First-principles data

When a neutral hydrogen interstitial defect in InAl₂As₂Sb (space group Imm2, orthorhombic) (cell size N_atoms = 30) is calculated with DFT (LDA) (remark: doubtful), the net μ_spin per cell is 0.003 μB and the largest on-site spin moment is 0.000 μB.